Simulation summary

Compound; System; Method; Remark; Result
gas-phase reaction AlEt2 → AlEt + Et; -; a collision-limit estimate on PBE0-D3(BJ); not checked against measurements; "log10 of an upper bound on the high-pressure rate constant in s⁻¹ at 200 °C 0.1; log10 of an upper bound on the high-pressure rate constant in s⁻¹ at 300 °C 3.5; log10 of an upper bound on the high-pressure rate constant in s⁻¹ at 400 °C 5.8"
amorphous HfO2 surface with an OH density of 6.7 nm⁻²; "reaction [C2H5S]* + HfCl4 → Cl* + [C2H5S]HfCl3 at a full inhibitor layer of ethanethiol (bound by EtSH + OH* → C2H5S* + H2O; 3.3 per nm²), 1.19 nm² cell"; ωB97M-V//r2SCAN+rVV10; "not checked against measurements; in the adsorbed product the ligand only bridges to the surface; one patch of a glass that a learned potential made"; final-state energy with products adsorbed, relative to reactants at infinite separation -1.38 eV
Ge(100)-(2×1), with one H on each dimer atom; etch step (*Ge)2(*GeH)GeH + HF(g) + H2O(g) → (*Ge)2(*GeH)GeF + H2(g) + H2O(g) (HF replacing H, with H2O as the proton's relay), 1.28 nm² cell; HSE06-D3(BJ)//r2SCAN+rVV10 with a CCSD(T) cluster correction; not checked against measurements; "co-adsorption energy of the two reactant molecules (negative if bound) -0.65 eV; relative energy of the separated products (separated reactants = 0) -0.22 eV; final-state energy relative to the separated reactants (products still adsorbed) -0.68 eV; energy to remove the two co-adsorbed product molecules to the gas phase 0.46 eV"
gas-phase oxidative addition CoCp(CO) + SiH2Cl2 → Co(SiH2Cl)CpCl(CO); -; ωB97X-D3(BJ); -; "internuclear distance R(Si-Cl) of the ruptured bond in the reaction product 2.65 Å; MBO(Si···Cl) for the cleaved bond in the product 0.23; newly formed Co–Si bond distance in the product 2.22 Å; Mayer bond order of the new Co-Si bond in the product 0.74; newly formed Co–Cl bond distance in the product 2.20 Å; Mayer bond order of the new Co-Cl bond in the product 0.83"